4H-carborundum, Mg substituting for C (Mg_C), 4H structure, C(k) site, net charge +2, spin 2S = 2, Mg off-center after relaxation, free-carrier scattering omitted, isotropic average by r²SCAN + T-matrix and Boltzmann transport (remark: this method missed its lab check on dopants that give free carriers; the defect's scattering is probably a little low; leaves out scattering by the defect's spin or reorientation; may not be converged in the phonon mesh) → lattice thermal conductivity (LTC) with 1 × 10^17 defects/cm^3 at T = 300 K 426 W/(m K), κ_ph (T = 300 K, n_def = 1 × 10¹⁸ cm⁻³) 408 W/(m K), lattice thermal conductivity at 300 K for a defect concentration of 1 × 10¹⁹ cm⁻³ 320 W/(m K), lattice thermal conductivity κ_L (300 K, 1e20 defects/cm³) 157 W/(m K)